## FrCuUS$_{3}$ [Cmcm]
r²SCAN+rVV10 results
copper 3d occupation number per atom: 9.7
occupied Cu 3d band center relative to the Fermi level: -2.89 eV
uranium 6d occupation number per atom: 2.5
uranium 5f occupation number per atom: 2.9
occupied U 5f band center relative to the Fermi level: -1.23 eV
sulfur 3p occupation number per atom: 4.7

## Zr2SbAs [P63/mmc]
DFT-r2SCAN results
arsenic 4s occupation number per atom: 1.5
occupied As 4s band center relative to the Fermi level: -11.97 eV
arsenic 4p occupation number per atom: 3.7
occupied As 4p band center relative to the Fermi level: -4.04 eV